Simulation summary

trigonal Mo₂Se₃Te in P3m1; r2SCAN+rVV10; ΔEf: -0.62 eV atom⁻¹
Sm4CoAl in F-43m; r²SCAN; theoretical density: 7.38 g/cc; DOS at EF: 0.70 per eV per atom
beta-brass (CuZn), (211) slab; r²SCAN; γ_surf: 1.41 J m⁻²
SnGe2O6 in C2/c, Sn on Ge's site; r2SCAN, against HSE06's band edges; donor ionization energy: 3.36 eV; ionization energy of the deepest defect level, measured from the nearer band edge: 0.86 eV
LiAcS2 in P21/c; HSE; calculated band gap: 3.07 eV
tetragonal intermetallic TaPt₂Be in P4/mmm; r²SCAN; modulus of rigidity (G): 121 GPa; E: 312 GPa
monoclinic Al₂Ge₂O₇ in C2/c; r²SCAN; hole polaron level above the VBM: 2.99 eV; stabilisation energy of the self-trapped hole relative to the delocalised hole: 0.996 eV
tetragonal LiSmSe₂ (lithium samarium selenide) in I4₁/amd; r2SCAN+rVV10; bulk modulus: 51 GPa
monoclinic Ba₂F₄O₃W in Cc; r2SCAN+rVV10; theoretical density: 6.27 g/cc; formation energy with respect to competing phases: -34 meV/atom; cohesive energy per atom: 5.99 eV atom⁻¹
orthorhombic GeRhTe in Pbca; the study of doping limits (r2SCAN, against HSE06's band edges); n-type Fermi-level pinning position below the conduction band edge: -0.70 eV; E_pin(p-type) − E_VBM: -0.13 eV
tetragonal thallium monoselenide in I4/mcm; r2SCAN+rVV10; theoretical density: 8.32 g/cc; formation energy with respect to competing phases: -26 meV/atom; cohesive energy per atom: 2.90 eV atom⁻¹; vs measured: density = 8.2 g/cm³ (tetragonal)
rhombohedral LaBiO₃ (lanthanum bismuth oxide) in R3c, Niᵢ; the study of a defect (r2SCAN, against HSE06's band edges); defect formation energy E_f (EF at midgap, most favorable chemical potentials): 2.00 eV; formation energy of the interstitial with the Fermi level at midgap, referenced to the pure element: 1.96 eV